Computed values

Task: estimate the DFT-r2SCAN result for ZrGe [Pnma] (at 8 GPa).
Answer: longest Ge bond length in the first coordination shell 2.988 Å and relative volume change -5.242 %

Task: estimate the DFT-r2SCAN result for Ti3Zr2Ge4 [P2_1/c] (+0.8% biaxial strain in the (001) plane).
Answer: longest Ge bond length in the first coordination shell 2.989 Å and strain along the (001) plane normal -0.409 %